First-principles data

Task: estimate the r2SCAN+rVV10 result for one Kr atom in amorphous SiO2 with one OH group to six Si (modelled as Si36O75H6) (at one cell's bottleneck, in a ring of 10 Si and 10 O atoms, centred 0.55 Å from the nearest atom of the undisturbed glass, closest contact Kr to H 2.52 Å) (remark: the glass is a bond-switching model).
Answer: length of the hop over the barrier 6.6 Å, largest net move of an atom of the glass in the hop over the barrier 1.0 Å, barrier of that single hop from its shallower side (at coarser settings) 1.98 eV and barrier of that single hop from its deeper side (at coarser settings) 2.22 eV

Task: estimate the r2SCAN+rVV10 result for one Ne atom in amorphous-phase Si$_4$O$_5$N$_2$ (in the ring of 6 Si, 1 N and 5 O forming one cell's limiting constriction, whose centre lies 2.07 Å from the nearest atom of the undistorted network, shortest contact 2.35 Å for Ne···O) (remark: a learned potential made the glass).
Answer: length of the hop over the barrier 4.9 Å, largest net move of an atom of the glass in the hop over the barrier 0.0 Å, barrier of that single hop from its shallower side (at coarser settings) 0.73 eV and barrier of that single hop from its deeper side (at coarser settings) 0.76 eV

Q: What does r2SCAN+rVV10 give for one H2 molecule in densified a-SiO$_2$ (closest guest–host pair H···O at 2.25 Å, in one cell's bottleneck, bounded by a ring of 6 Si plus 6 O and centred 1.82 Å from the nearest atom of the glass without the guest) (remark: the glass is a bond-switching model)?
A: The length of the hop over the barrier is 4.3 Å, the largest net move of an atom of the glass in the hop over the barrier is 0.4 Å, the barrier of that single hop from its shallower side (at coarser settings) is 0.30 eV and the barrier of that single hop from its deeper side (at coarser settings) is 0.39 eV.